Simulation summary

Pb$_{2}$Hg$_{2}$S$_{3}$Se (space group R-3m, rhombohedral) by r2SCAN meta-GGA (remark: without LO-TO splitting) → ω$_{max}$(Γ) 220 cm^-1
LiNbOsSn (space group F-43m, cubic) by DFT-LDA (remark: without LO-TO splitting) → ω$_{max}$(Γ) 410 cm^-1